Computed values

CrPd3 (I4/mmm), at 5 GPa | r²SCAN | volume strain εV: -2.792 %